## Sc2HfZr3Zn6 intermetallic in I4mm, #107, -1% biaxial strain in the (001) plane
r²SCAN results
volume: 18.1 A^3/atom

## PtAgF6 in R-3, at 4 GPa
r²SCAN results
remark: doubtful
lattice parameter c: 14.33 Å